First-principles data

r2SCAN+rVV10 run on wurtzite Al0.67Sc0.33N(0001) film sandwiched between Ti-terminated TiN(111) electrodes under short-circuit conditions, 8 cation planes thick, ordered alloy with zigzag chains of the rarer cation, rock-salt TiN strained to fit the film, single domain, with Ga in place of all the outermost cations at its top interface, polarized away from the top interface, planes counted from the interface that the polarization points away from (remark: not checked against measurements; the electrode is strained by up to 5.6%; an interface reacted) finished: layer-resolved out-of-plane cation–anion polar shift (cation layer 1) = 0.87 angstrom, layer-resolved out-of-plane cation–anion polar shift (cation layer 2) = 0.56 angstrom, layer-resolved out-of-plane cation–anion polar shift (cation layer 3) = 0.58 angstrom, layer-resolved out-of-plane cation–anion polar shift (cation layer 4) = 0.58 angstrom, layer-resolved out-of-plane cation–anion polar shift (cation layer 5) = 0.58 angstrom, layer-resolved out-of-plane cation–anion polar shift (cation layer 6) = 0.58 angstrom
r2SCAN+rVV10 run on w-Al0.67Sc0.33N(0001) capacitor (Rh(111) electrodes, shorted, V = 0), 8 cation planes thick, ordered alloy with zigzag chains of the rarer cation, fcc Rh strained to fit the film, abrupt single-domain model, polarized from bottom to top, with one N moved from the film's outermost layer into the electrode at the bottom interface, one per 83 Å², neutral cell, planes counted from the interface that the polarization points away from (remark: not checked against measurements) finished: layer-resolved out-of-plane cation–anion polar shift (cation layer 1) = 0.43 angstrom, layer-resolved out-of-plane cation–anion polar shift (cation layer 2) = 0.50 angstrom, layer-resolved out-of-plane cation–anion polar shift (cation layer 3) = 0.51 angstrom, layer-resolved out-of-plane cation–anion polar shift (cation layer 4) = 0.51 angstrom, layer-resolved out-of-plane cation–anion polar shift (cation layer 5) = 0.51 angstrom, layer-resolved out-of-plane cation–anion polar shift (cation layer 6) = 0.51 angstrom
r2SCAN+rVV10 run on a shorted capacitor of wurtzite AlN (0001) between W(110) electrodes, 8 cation planes thick, bcc W strained to fit the film, abrupt single-domain model, polarized from bottom to top, with one N vacancy in the layer of cation plane 3 from the bottom, one per 42 Å², neutral cell, planes counted from the interface that the polarization points away from (remark: not checked against measurements) finished: layer-resolved out-of-plane cation–anion polar shift (cation layer 1) = 0.50 angstrom, layer-resolved out-of-plane cation–anion polar shift (cation layer 2) = 0.50 angstrom, layer-resolved out-of-plane cation–anion polar shift (cation layer 4) = 0.62 angstrom, layer-resolved out-of-plane cation–anion polar shift (cation layer 5) = 0.62 angstrom, layer-resolved out-of-plane cation–anion polar shift (cation layer 6) = 0.62 angstrom, layer-resolved out-of-plane cation–anion polar shift (cation layer 7) = 0.62 angstrom
r2SCAN+rVV10 run on short-circuited CoSi2(001)/Hf0.5Zr0.5O2(001)/CoSi2(001) capacitor with a ferroelectric Pca2_1 film and Si-terminated electrodes, 8 cation planes thick, ordered alloy, fluorite-type CoSi2 strained to fit the film, abrupt single-domain model, polarization counted from cubic fluorite, with 1/2 O added and 1/2 H added for each outermost cation at its top interface, polarized away from the top interface, planes counted from the interface that the polarization points away from (remark: not checked against measurements; the electrode is strained by up to 5.1%; an electrode reconstructed) finished: layer-resolved out-of-plane cation–anion polar shift (cation layer 1) = 0.17 angstrom, layer-resolved out-of-plane cation–anion polar shift (cation layer 2) = 0.23 angstrom, layer-resolved out-of-plane cation–anion polar shift (cation layer 3) = 0.25 angstrom, layer-resolved out-of-plane cation–anion polar shift (cation layer 4) = 0.25 angstrom, layer-resolved out-of-plane cation–anion polar shift (cation layer 5) = 0.25 angstrom, layer-resolved out-of-plane cation–anion polar shift (cation layer 6) = 0.26 angstrom
r2SCAN+rVV10 run on a shorted capacitor of wurtzite Al0.67Sc0.33N (0001) on Pt(111) and under W(110), 8 cation planes thick, ordered alloy with zigzag chains of the rarer cation, fcc Pt and bcc W strained to fit the film, abrupt single-domain model, polarized toward the top interface, planes counted from the interface that the polarization points away from (remark: not checked against measurements; an electrode reconstructed) finished: layer-resolved out-of-plane cation–anion polar shift (cation layer 1) = 0.42 angstrom, layer-resolved out-of-plane cation–anion polar shift (cation layer 2) = 0.50 angstrom, layer-resolved out-of-plane cation–anion polar shift (cation layer 3) = 0.49 angstrom, layer-resolved out-of-plane cation–anion polar shift (cation layer 4) = 0.49 angstrom, layer-resolved out-of-plane cation–anion polar shift (cation layer 5) = 0.49 angstrom, layer-resolved out-of-plane cation–anion polar shift (cation layer 6) = 0.49 angstrom